First-principles data

substrate-free Hf0.5Zr0.5O2 film with a thickness of 6 cation layers, cut parallel to the (100) plane of the polar Pca21 crystal, c as the polar axis, Hf layers alternating with Zr layers, each surface carrying 1 adsorbed HCl per 26 Å² | r2SCAN+rVV10 (remark: not checked against measurements; the bare film is only metastable; sensitive to the arrangement of H) | change in ionisation energy from the bare film (from the bulk band edge, mean of both faces): 0.57 eV